DFT results

compound & space group & functional & remark & result & lab value \\
\hline
CH₂ClI & Pna2₁, #33 & HSE & - & calculated smallest direct gap 4.70 eV; calculated band-gap energy (incl. SOC) 4.41 eV; calculated smallest direct gap including spin–orbit coupling (SOC) 4.50 eV & - \\
lead cobalt ruthenium oxide (PbCoRuO₆) & P312, #149 & r2SCAN+U & - & formation energy -1.12 eV atom⁻¹ & - \\
La₂Ir₂In intermetallic & Immm, #71 & r²SCAN & - & first-neighbor distance r(Ir–Ir) 2.69 Å; Ir–In nearest-neighbor distance 2.79 Å; La–Ir nearest-neighbor distance 3.11 Å & - \\
cesium iron bromide (Cs₃FeBr₅) & I4/mcm, #140 & r2SCAN+U+rVV10 & - & per-atom electron population of the occupied Cs(5p) states 6.0; DOS-weighted average of E − E_VBM over occupied Cs 5p states -7.19 eV; per-atom electron population of the occupied Fe(3d) states 6.2; DOS-weighted average of E − E_VBM over occupied Fe 3d states -3.73 eV; per-atom electron population of the occupied Br(4p) states 5.7; DOS-weighted average of E − E_VBM over occupied Br 4p states -1.70 eV & - \\
BaIrZn₂Ga intermetallic & P4/mmm, #123 & r²SCAN & - & cell volume per atom 23.0 Å³ per atom & - \\
Au₈In₃ intermetallic & C2/m, #12 & r²SCAN & metallic, and in good metals electrons carry most of the heat & bulk-to-shear modulus ratio 10.2; compressional wave velocity 2.74 km/s; vt 0.80 km/s; average sound velocity 0.92 km/s; ΘD 103 K; theoretical minimum κL 0.35 W m-1 K-1 & - \\
PrP5O14 & P21/c & r²SCAN & 4f levels left out & energy above hull (E_hull) 0.0 meV per atom; ρ 3.29 g/cm3 & density 3.3 g/cm³ (monoclinic I) \\
C14H8Li2O4 & P21/c & r2SCAN+rVV10 & - & elastic constant C11 194 GPa; elastic constant C12 39.1 GPa; elastic constant C13 30.9 GPa; elastic constant C22 34.8 GPa; elastic constant C23 21.5 GPa; elastic constant C33 21.0 GPa & - \\
Sc6CoAl2 & P-62m & r²SCAN & - & cell volume per atom 21.0 Å³ per atom & - \\
Cs3Rb2KAs2 & P3m1 & r2SCAN+rVV10 & - & effective hole mass parallel to the ab plane 2.3 m0; mh* along c 2.8 m0 & - \\
lanthanum palladium germanide (La₃Pd₂₀Ge₆) & Fm3̄m, #225 & r²SCAN & - & average partial charge on lanthanum by Bader partitioning 1.63 e; average partial charge on palladium by Bader partitioning -0.36 e; average partial charge on germanium by Bader partitioning 0.39 e & - \\
Cs1 H1 S1 & I4/m, #87 & r2SCAN+rVV10 & - & effective mass of electrons 0.61 m0 & - \\
ScSbTe3 & Pnma & r2SCAN+rVV10 & - & bulk modulus B 28 GPa & - \\
strontium calcium palladium antimonide (Sr₂CaPd₃Sb₄) & P4̄m2, #115 & r2SCAN+rVV10 & - & calculated band-gap energy (incl. SOC) 0.00 eV & - \\
barium indium germanide (Ba₇In₄Ge₉) & Fmm2, #42 & r²SCAN & - & average partial charge on barium by Bader partitioning 1.24 e; average partial charge on indium by Bader partitioning -0.13 e; average partial charge on germanium by Bader partitioning -0.91 e & - \\
Cl1 Er2 H2 I3 & P3m1, #156 & HSE & 4f levels left out & calculated bandgap energy 3.97 eV & - \\
barium promethium indium sulfide (Ba₂PmInS₅) & Cmc2₁, #36 & r2SCAN+rVV10 & - & effective mass of electrons 0.34 m0 & - \\
barium gold gallium silicide (Ba₂Au₄Ga₃Si) & P4̄m2, #115 & r²SCAN & - & Fermi-level density of states 0.55 per eV per atom & - \\
Cu₅Zn₂ intermetallic & C2/c, #15 & r²SCAN & - & bare conduction-electron plasma energy Ep 8.24 eV; smallest principal value of unscreened ħω_p 7.20 eV; first (lowest) plasmon energy 12.31 eV; plasmonic figure of merit −ε′/ε″ at 633 nm 2.9; solar absorptivity of the opaque material 18 %; daylight transmittance of a 10 nm film 38 % & - \\
CsMn(SeO4)2 & C2/m & r²SCAN & - & net magnetic moment μ 0.00 μB/atom & - \\
La₄Y₃Mg intermetallic & P4/mmm, #123 & r²SCAN & - & ρλ along the worst axis 97.1 ×10⁻¹⁶ Ω m²; degree of transport spin polarisation 11 % & - \\
yttrium rhodium germanide (Y₂RhGe₂) & C2/m, #12 & r²SCAN & - & bare conduction-electron plasma energy Ep 2.79 eV; smallest principal value of unscreened ħω_p 2.22 eV; first (lowest) plasmon energy 15.46 eV; solar absorptivity of the opaque material 51 %; daylight transmittance of a 10 nm film 32 %; energy width ΔE of the hyperbolic window 0.00 eV & - \\
strontium mercury iodide (Sr₂HgI₄) & R3̄m, #166 & HSE & - & calculated bandgap energy 4.06 eV & - \\
cobalt aluminum silicide (Co₄Al₃Si) & P4/mmm, #123 & r²SCAN & - & Js 0.21 T; DOS spin polarization at EF 54 % & - \\